crystal; symmetry; method; result
Ag2In3Sn4; C2/m, #12; r2SCAN; "silver 4d occupation number per atom 9.8; DOS-weighted average of E − E_F over occupied Ag 4d states -5.30 eV; indium 5s occupation number per atom 1.4; DOS-weighted average of E − E_F over occupied In 5s states -4.75 eV; indium 5p occupation number per atom 1.7; DOS-weighted average of E − E_F over occupied In 5p states -3.67 eV"
C6H18F4GeP2; P21/c, #14; r²SCAN + spin-orbit coupling; "spin-orbit-induced spin splitting in the valence band 0.00 meV; coefficient α of the SOC-induced valence-band spin splitting 0.00 eV Å; magnitude of the conduction-band spin splitting 0.00 meV; CB spin-splitting coefficient α 0.00 eV Å"
CoO2; Pnnm, #58; r²SCAN+U; compression modulus 247 GPa
Sr6Bi2PS; P21/c, #14; r²SCAN+rVV10; computed band-gap energy (incl. SOC) 0.00 eV
Ti8Ga2C3N3; P-3m1; r2SCAN; electronic density of states at the Fermi level N(E_F) 0.34 per eV per atom
KHg2AlS4; I222, #23; r²SCAN+rVV10; "EFG tensor eigenvalue V_zz for K 0.66 ×10²¹ V/m²; asymmetry parameter of the electric field gradient at K 0.12; K quadrupolar coupling constant C_Q (absolute value) 0.958 MHz; highest-frequency K NQR line 0.480 MHz; EFG tensor eigenvalue V_zz for Al 0.173 ×10²¹ V/m²; asymmetry parameter of the electric field gradient at Al 0.15"
Nb6W5Mo; Immm; r2SCAN; DOS at the Fermi level (SOC included) 0.57 per eV per atom
CaNi2As2; P-3m1, #164; r2SCAN; "average partial charge on calcium by Bader partitioning 1.39 e; average partial charge on nickel by Bader partitioning 0.05 e; average partial charge on arsenic by Bader partitioning -0.75 e"
YPd2Al4; Pnma, #62; r2SCAN; "interband contribution to ε_2 at 0.5 eV 59; interband contribution to ε_2 at 0.75 eV 43; interband contribution to ε_2 at 1 eV 37; interband contribution to ε_2 at 1.25 eV 28; interband contribution to ε_2 at 1.5 eV 21; interband contribution to ε_2 at 2 eV 14"
Ag2MnPuO6; P-1, #2; r²SCAN+U; "computed smallest valence-to-conduction band separation at the same k-point 0.44 eV; computed band-gap energy (incl. SOC) 0.29 eV"
C12H11CuIN3S2; P-1; r²SCAN+rVV10; "second-order elastic constant C45 1.5 GPa; second-order elastic constant C46 -1.9 GPa; second-order elastic constant C56 2.0 GPa"
CsLi2Ca2Br7; I4/mmm; r²SCAN + spin-orbit coupling; "spin-orbit-induced spin splitting in the valence band 0.00 meV; coefficient α of the SOC-induced valence-band spin splitting 0.00 eV Å; magnitude of the conduction-band spin splitting 0.00 meV; CB spin-splitting coefficient α 0.00 eV Å"
SrAg3In; Imma, #74; r2SCAN; "EFG tensor eigenvalue V_zz for Sr 3.18 ×10²¹ V/m²; asymmetry parameter of the electric field gradient at Sr 0.06; Sr quadrupolar coupling constant C_Q (absolute value) 23.4 MHz; highest-frequency Sr NQR line 3.91 MHz; EFG tensor eigenvalue V_zz for In 8.16 ×10²¹ V/m²; asymmetry parameter of the electric field gradient at In 0.50"
Au4SnSb; F-43m, #216; r2SCAN; "mean Bader basin volume V_Bader of Au 19.7 Å3; mean Bader basin volume V_Bader of Sn 21.8 Å3; mean Bader basin volume V_Bader of Sb 24.4 Å3"
Sr2Ag2In; C2/c, #15; r2SCAN; "real part of the dielectric function at 633 nm -9.9; imaginary permittivity ε″ at 633 nm 12"
KCN4HO5; Cc; r2SCAN; computed smallest valence-to-conduction band separation at the same k-point 3.37 eV